Ta2W3 (R-3m) by r2SCAN => lowest optical phonon at the zone centre (negative if imaginary) 157.1 cm⁻¹
NbSnS2Se2 (P-6m2), at 1.5 GPa by r²SCAN+D3(BJ) => lowest optical phonon at the zone centre (negative if imaginary) 24.26 cm⁻¹
cubic HgZn3Se4 (P-43m) by B3LYP+SOC => lowest optical phonon at the zone centre (negative if imaginary) 43.16 cm⁻¹
trigonal CoAuCu (P3m1), (11-20) biaxial strain, ε = +1% by MACE-MPA-0 (machine-learned potential) => lowest optical phonon at the zone centre (negative if imaginary) 64.20 cm⁻¹